Simulation summary

Co4RuSi5 [Cmmm, No. 65] / PBEsol / density of states within about 0.2 eV of the Fermi level 0.627 states/eV per atom / spin polarisation near the Fermi level -17.64 % / largest spin moment on one atom 0.453 μB
HgMgS2 [P21/m, No. 11] / HSE06 / computed smallest direct gap 2.224 eV / hole mass (harmonic mean over directions) 0.498 m_e
InPS3 [Immm, No. 71] / PBEsol / lowest optical phonon at the zone centre (negative if imaginary) 24.20 cm⁻¹ / mean electronic relative permittivity 8.372 / onset of strong absorption (10 per μm) 1.905 eV / reflectance at 589 nm 31.05 % / refractive index at 589 nm 3.463 / extinction coefficient at 589 nm 0.414
C8H7BrO2Ru [P-1], at 6 GPa / r²SCAN+rVV10 / computed band gap 2.64 eV